First-principles data

WF6 adsorbed on bare β-Si3N4(0001), coverage 0.67 per nm², reacted: split into WF4 (on N and Si) and 2 × F (on Si), 2 W-F bonds opened; r²SCAN+rVV10 (remark: the surface is metastable, as it has a lower form); adsorption energy contribution from nonlocal vdW correlation: -0.43 eV
silanol-terminated SiO$_{2}$ (α-cristobalite, (101) face) with 4.9 single ≡Si–OH sites per nm², C atom (bonded to 2 H, C and In; one of 3 alike) of intact adsorbed InEt3, coverage 0.61 × 10¹⁴ cm⁻²; r²SCAN on r²SCAN+rVV10 geometries; C Bader charge (ground state): -0.31 e; Bader charge of C with the core hole (hole charge included): -1.12 e; gain in QTAIM electron population of the adsorbate due to the core hole (exaggerates the charge transfer): 0.06; difference between the highest and lowest initial-state C 1s shifts of like atoms: 0.22 eV
Cu2O (space group Pn-3m), N on O's site, in its lowest form at each charge; r2SCAN meta-GGA (remark: not checked against measurements); trace of the relaxation volume tensor for q = +1, E$_{F}$ at the VBM: -1.4 Å³; V$_{rel}$ (q = +1, E$_{F}$ = CBM): 1.6 Å³
the reaction Ir(hfac)* → Ir(CF3C(O)CC(CF3)O)* + H* on Ir(211), hfac: hexafluoroacetylacetonate; optB88-vdW//rev-vdW-DF2 (remark: this method puts whole depositions too far uphill); Δ$_{r}$E for separately adsorbed species: -0.21 eV
180° polarization domain wall on the (010) plane of orthorhombic Hf$_{0.857}$La$_{0.071}$Ta$_{0.071}$O$_{2}$ (space group No. 29, Pca2_1), tetragonal component switched, polar layers matched across the boundary, locally orthorhombic Pbca, one sample of random alloy disorder on 168 sites; r²SCAN+rVV10; single-domain lattice constant a: 5.257 Å; lattice constant b (of a single domain): 5.063 Å; single-domain lattice constant c: 5.082 Å
zinc blende SiGe, mercury on the silicon site (Hg$_{\mathrm{Si}}$), atomically ordered alloy, global-minimum geometry for each charge state q; DD-r²SCAN (remark: not checked against measurements); minimum principal component of the elastic dipole tensor, charge state -1, Fermi level at the valence band maximum (positive for expansion): 0.7 eV; intermediate principal component of the defect elastic dipole in charge state -1, Fermi energy at the valence-band maximum, positive for a defect that expands the host: 8.5 eV; maximum eigenvalue of the elastic dipole tensor P$_{ij}$ for q = -1 and E$_{F}$ = E$_{VBM}$ (positive = expansive): 8.5 eV
gaseous CrO2(OH)2, name: dihydroxodioxochromium; ωB97M-V//ωB97X-D3(BJ); Cr 3d contribution to the orbital occupied by the extra electron at the optimized anion geometry: 65 %; O 2p contribution to the orbital occupied by the extra electron at the optimized anion geometry: 26 %; proportion of the additional electron's orbital in the relaxed negative ion not described by the free atoms' occupied shells: 5 %; RMS orbital radius of the additional electron in the relaxed negative ion: 1.2 Å
Σ21(4-21)[11-2] STGB in fcc Au; r2SCAN meta-GGA (remark: not checked against measurements); separation energy per unit area with respect to the crystal's relaxed free surfaces: 1.78 J m⁻²; bulk W$_{sep}$ on the GB planes: 2.15 J m⁻²
an isolated pair of neutral F atoms, lowest electronic state found; scalar-relativistic r²SCAN; energy difference ΔE between the second-lowest and lowest electronic configurations found at a separation of 0.2 Å: 0.91 eV; energy difference ΔE between the second-lowest and lowest electronic configurations found at a separation of 0.25 Å: 0.48 eV; energy difference ΔE between the second-lowest and lowest electronic configurations found at a separation of 0.3 Å: 0.53 eV; energy difference ΔE between the second-lowest and lowest electronic configurations found at a separation of 0.4 Å: 0.73 eV; energy difference ΔE between the second-lowest and lowest electronic configurations found at a separation of 0.45 Å: 0.44 eV; energy difference ΔE between the second-lowest and lowest electronic configurations found at a separation of 0.5 Å: 0.77 eV
Sc/F co-doped SrTiO$_{3}$ perovskite (1 Sc replacing Ti and 1 F replacing O per 8 f.u.), lowest-energy ordering found, stress-free Cm structure, pseudocubic setting with a ≤ b ≤ c, clamped single-domain response at 0 K; r²SCAN+rVV10 with PBEsol's Born charges and ε∞ (remark: this method missed its lab check; seems to include a switch that may be irreversible; the cell is polar, so this may be a frozen ferroelectric's response; omits the quantum motion that keeps real SrTiO3 non-polar); secant permittivity along b between ±1 MV/cm: 185; induced dipole moment per unit volume along b at 1 MV/cm (dielectrically stiffer sense): 11.57 μC cm⁻²; charged energy density for a b-axis field of 1 MV/cm with the dielectrically stiffer polarity: 4.43 J/cm³; P$_{ind}$ along b at 1 MV/cm (softer field polarity): 20.98 μC cm⁻²; b-axis energy storage density (ESD) at 1 MV/cm in the softer sense: 5.46 J/cm³
rutile TiO$_{2}$ with 1 Ti replaced by Ga and 1 by V in a supercell of 8 formula units, configuration: lowest energy found, geometry: stress-free, space group: P1, axes: ideal rutile with a ≤ b, single domain, 0 K, fixed strain; r²SCAN+rVV10 with PBEsol's Born charges and ε∞ (remark: this method missed its lab check; the cell is polar, so this may be a frozen ferroelectric's response; undoped rutile TiO2 comes out much too soft); Tr(ε$_{static}$)/3: 61.9; ε$_{s}$ along a: 57.0; static relative permittivity along the b axis: 61.6; static permittivity ε$_{c}$: 67.2
an interstitial O2 molecule in amorphous In-Zn oxide (In:Zn = 2:1), at a site beside a void where it rests at charge 0 as a triplet O2 molecule, with O bonded to Zn at 2.20 Å, and O bonded to Zn at 2.22 Å, Fermi level at the conduction band minimum, against O2 gas; DD-PBE0 (remark: a learned potential made the glass; not checked against measurements, and a related check on crystals missed; without dispersion; one site in one model; includes a lasting rearrangement of the glass); formation energy of the defect in the -1 charge state: 0.38 eV
SiH$_{4}$(ads) on clean Co(0001), coverage 1.19 per nm², reacted: split into SiH3 (on Co) and H (on Co), 1 Si-H bond opened; r²SCAN+rVV10; shortest Si-Co bond length between adsorbate and surface: 2.25 Å; shortest H-Co bond length between adsorbate and surface: 1.63 Å
Cu-site Ag in amorphous Cu$_{50}$Ta$_{50}$, mean of the per-site values; RPBE on r²SCAN geometries (remark: not checked against measurements; a learned potential made the glass; only 2 sites gave a value; sites were chosen for an easy hop of the host's atom); attractive interaction energy with a neighbouring Cu vacancy (negative if repulsive): 0.16 eV; migration barrier into a neighboring Cu vacancy: 0.40 eV
gaseous ZnMe(OEt)⁻, doublet, anion of: ethoxo(methyl)zinc; ωB97X-D3(BJ) (remark: the ion is at best metastable); Zn–C interatomic distance (central atom to ligand): 2.028 Å; distance between Zn and O: 1.904 Å; ∠C–Zn–O: 123 degrees
2H-molybdenum(IV) sulfide (space group P6$_{3}$/mmc), hydrogen interstitial (H$_{\mathrm{i}}$), 2H phase, at the experimental lattice parameters, q = -1; r2SCAN meta-GGA; ⟨q$_{Bader}$⟩ over 2 S atoms at 3.6 Å from the defect centre: -0.64 e; Q_S (Bader, single atom at r = 3.7 Å from the defect centre): -0.62 e; Q_Mo (Bader, single atom at r = 3.8 Å from the defect centre): 1.24 e; ⟨q$_{Bader}$⟩ over 2 Mo atoms at 4.1 Å from the defect centre: 1.24 e; Q_Mo (Bader, single atom at r = 4.2 Å from the defect centre): 1.16 e; Q_S (Bader, single atom at r = 4.4 Å from the defect centre): -0.66 e
V_O near the a-Al$_{2}$O$_{3}$/a-In$_{3}$GaZn$_{2}$O$_{8}$ interface, 5.2 Å into the a-Al$_{2}$O$_{3}$ from interface 1; HISS (remark: one site in one model; one charge is only metastable; a nearby site is lower; a lower state of another sort isn't counted; a lower structure may be missing; the same calculation in HSE06 missed its lab check); (+2/+1) charge transition level above the VBM of amorphous In$_{3}$GaZn$_{2}$O$_{8}$: 4.59 eV; (+2/0) charge transition level above the VBM of amorphous In$_{3}$GaZn$_{2}$O$_{8}$: 4.21 eV
tetragonal (P42/nmc) ZrO$_{2}$ supercell with 6.25 Sr atoms per 100 cation sites and 3.12 compensating vacancies per 100 O sites, with the dopants filling consecutive cation planes stacked along [001] of the polar phase, Zr$_{30}$Sr$_{2}$O$_{62}$ cell at its equilibrium lattice parameters; r²SCAN+rVV10 (remark: the tetragonal cell is distorted, and is tetragonal only on average); volumetric mass density: 5.928 g/cm³; ω$_{eff}$ of the polar phonons: 261 1/cm
HfF$_{4}$ adsorption complex on fully NH-terminated TiN(111), the NH sitting in the following N layer positions, not dissociated, surface concentration 1.08E14 cm-2; r²SCAN+rVV10 (remark: not checked against measurements; an idealized termination); adsorption energy (negative if bound): -1.46 eV
reaction Al(CH3CH(CH2)CH3)3F* → Al(CH3CH(CH2)CH3)2F* + CH3CH(CH2)CH3* on Al-terminated γ-TiAl(110); harmonic transition-state theory on RPBE//rev-vdW-DF2; log10 of the forward rate constant in s⁻¹ at 200 °C: 6.7; log10 of the forward rate constant in s⁻¹ at 300 °C: 7.9; log10 of the forward rate constant in s⁻¹ at 400 °C: 8.7; log10 of the site-normalized backward rate constant in s⁻¹ at unit coverages, 300 °C: 6.1
the reaction Al(CH3)2Cl* + CuI* → Al(CH3)2ClI* + Cu* on Al-terminated θ-CuAl2(001); rev-vdW-DF2 (remark: this method puts whole depositions too far uphill; the surface itself rearranges); Δ$_{r}$E for separately adsorbed species: 0.35 eV
SiClF adsorbed at the Si-terminated (011) face of MnP-structured RhSi, with axes b < a < c; rev-vdW-DF2; net charge of the adsorbed species by Bader analysis: 0.35 e; adsorbate-induced work function change, one adsorbate per 1.58 nm²: 0.18 eV; highest harmonic wavenumber of the adsorbate: 821 1/cm
nickel monoaluminide (space group Pm-3m), [100] tensile deformation with full transverse and shear relaxation; RPBE (remark: not checked against measurements; in r2SCAN an instability sets in before the peak); nominal tensile strain at the stress maximum: 57.5 %
scandium trialuminide (space group Pm-3m), freestanding nanowire (growth direction [100], diameter 0.8 nm), 12 atoms per unit cell, composition Al$_{9}$Sc$_{3}$; r2SCAN meta-GGA (remark: not checked against measurements); formation energy per atom relative to the parent bulk crystal at 0 K: 0.946 eV/atom; effective surface energy γ$_{eff}$ at 0 K (excess energy per nominal area): 1.77 J m⁻²